Calculated properties

We ran r2SCAN + T-matrix and Boltzmann transport on a Si dopant on an Al site (Si_Al) in sapphire (Al2O3) (charge +1, no free-carrier scattering, 1e20 defects/cm³, 300 K, relaxation-time approximation) (remark: this method missed its lab check on dopants that give free carriers; the defect's scattering is probably a little low) and found that its frequency below which phonons contribute 50% of κ_L is 4.8 THz and its phonon mean free path at 50% cumulative thermal conductivity is 55 nm.

When a Si–Fe defect pair (Si_Ga–Fe_Ga) in wurtzite GaN (charge +1, C1 symmetry, local vibrational mode: the 2nd highest of 7) is calculated with PBEsol at r2SCAN's lattice (remark: may lie within the host's longitudinal optical band), the mode frequency (harmonic) is 756 cm⁻¹.

We ran a mean-field microkinetic model on optB88-vdW//rev-vdW-DF2 (worse than guessing on published processes) on thermal (plasma-free) ALD of Mo on Mo(111), MoCl4 + CH3OH chemistry (doses: 10 Pa for 2 s then 100 Pa for 10 s, with 5 s purges) (remark: this model missed its lab check; saturation is unsure, as dense layers rebuild the surface; no growth of Mo, with solid MoCl2 favoured; that may be false, as this functional puts deposition too far uphill; not yet steady) and found that its net Mo gain per ALD cycle at a substrate temperature of 200 °C is 0.00 atoms/nm².

When the gas-phase reaction Cu(hfac)(cod) → Cu(hfac) + cod (cod: 1,5-cyclooctadiene, hfac: hexafluoroacetylacetonate) is calculated with ωB97M(2)//PBE0-D3(BJ) (remark: not checked against measurements), the molar enthalpy of reaction at 298 K is 202.7 kJ/mol.

When EtSH adsorbed on hydroxylated bixbyite Y2O3(111), with 3.1 bridging OH per nm² (coverage 0.52 per nm², reacted: split into C2H5S (on Y) and H (on O), 1 S-H bond opened) is calculated with rev-vdW-DF2//r2SCAN+rVV10 (remark: not checked against measurements; other products may be lower), the reactive chemisorption energy, gas-phase reference (negative = exothermic) is -1.75 eV.

When Ir in Fm-3m, #225 (in shear on (001) along [110], other stresses relaxed) is calculated with r2SCAN meta-GGA, the E_strain at shear strain γ = 1.4% is 2.4 meV per atom, the E_strain at shear strain γ = 3.5% is 15.0 meV per atom and the E_strain at shear strain γ = 7% is 58.5 meV per atom.

When the reaction H(g) → H(surface) on H adsorbed on clean AlN(10-10), coverage 2.2 nm⁻² (0.93 nm² cell) is calculated with rev-vdW-DF2//r2SCAN+rVV10 (remark: not checked against measurements), the coverage-averaged reaction energy, 0 → this coverage is -3.20 eV.

We ran harmonic transition-state theory on optB88-vdW//rev-vdW-DF2 on the reaction CH3O* → CH3* + O* on Si-terminated IrSi(011) (axes b < a < c) (remark: the same calculation in rev-vdW-DF2 missed its lab check on barriers) and found that its log10(k_f/s⁻¹) at 200 °C is -11.2, its log10(k_f/s⁻¹) at 300 °C is -7.1, its log10(k_f/s⁻¹) at 400 °C is -4.3 and its log10 of the site-normalized backward rate constant in s⁻¹ at unit coverages, 300 °C is -6.2.

When an additional N atom in a-Ti42Si8N50 (in one cell, at the highest saddle of the easiest endless path, with nearby atoms Ti 1.89, Ti 1.99, Si 2.21 Å away, without zero-point energy) is calculated with PBEsol on rescaled r2SCAN geometries (remark: not checked against measurements; the glass itself settled at a site, which makes this unsure; exchange with the host's own atoms wasn't searched, and may be easier; for H in metallic glasses such barriers are mostly above the measured ones; a learned potential made the glass), the diffusion energy barrier is 3.30 eV.

We ran r2SCAN+rVV10//rev-vdW-DF2 on cyclo[CCHCHCHCHCH] adsorbed on Si-terminated tetragonal MoSi2(112) precovered with 16.9 Si per nm² (1.24 nm² cell) (remark: the same calculation in rev-vdW-DF2 missed its lab check on clean surfaces; the surface itself rearranges; the layer rearranges into a lower form than its reference; the layer has a lower arrangement that the search missed) and found that its formation energy relative to CH4(g) and H2(g) is 6.30 eV and its change in E_ads with respect to the pristine surface (positive = less strongly bound) is -0.23 eV.

We ran r2SCAN+rVV10 on the reaction O-H* + O-W(NtBu)2(NMe2)* → (O)2W(NtBu)2* + HNMe2 (later ligand exchange; following O-H* + W(NtBu)2(NMe2)2 → O-W(NtBu)2(NMe2)* + HNMe2; the grafted W is bonded to one O of the surface) on amorphous SiO2 with 4.1 OH per nm² (1.45 nm² cell) (remark: may be largely strain; one patch of a glass that a learned potential made) and found that its change in the reaction energy on including ZPE, with the products fully separated is -0.03 eV.

When Ca3Tl5 in Cmcm, #63 (r2SCAN structure, axes b < a < c) is calculated with r2SCAN meta-GGA, the ρλ along the a axis at constant λ is 25.8 ×10⁻¹⁶ Ω m², the ρλ along the b axis at constant λ is 28.5 ×10⁻¹⁶ Ω m², the resistivity–mean free path product for transport along c, constant-λ approximation is 25.1 ×10⁻¹⁶ Ω m² and the ρλ product (constant mean free path, from the direction-averaged conductivity) is 26.4 ×10⁻¹⁶ Ω m².

When the 180° domain wall on (10-10) in wurtzite Al0.833Zn0.083Ti0.083N (the zigzag inversion boundary IDB*, one random arrangement of 216 sites) is calculated with PBEsol on r2SCAN+rVV10 geometries (remark: not checked against measurements), the wall energy is 224 mJ/m² and the mean barrier for uniform one-step translation of the domain wall without kinks or nuclei is 361 mJ/m².

We ran rev-vdW-DF2//r2SCAN+rVV10 on the reaction O(surface) + Br2(g) → 2 Br(surface) + 1/2 O2(g) on rearranged form of bare β-Ga2O3(010), after replacing 5.1 O per nm² by 2 Br each (1.37 nm² cell) (remark: not checked against measurements; a rebuilt layer, which a real surface needn't reach) and found that its coverage-averaged reaction energy, 0 → this coverage is -0.29 eV.

When monoclinic P21/c HfO2 with 6.25% cation-site Sc doping and 1.56% of O sites vacant for charge compensation (clamped to the polar phase's (001) plane at -2% biaxial strain, in its own lowest orientation, one quasi-random Hf30Sc2O63 cell) is calculated with DFT (PBEsol) (remark: not checked against measurements), the shortest edge length of the pseudo-cubic unit cell is 4.917 Å, the intermediate axis length of the pseudocubic unit cell is 5.117 Å and the longest pseudocubic lattice constant is 5.346 Å.

When HNMe2 adsorbed on W(110), with half a layer of O in threefold hollows (2×1) (coverage 0.88 per nm², intact) is calculated with r2SCAN+rVV10, the q_ads (Bader, net) is 0.12 e and the ΔΦ is -0.99 eV.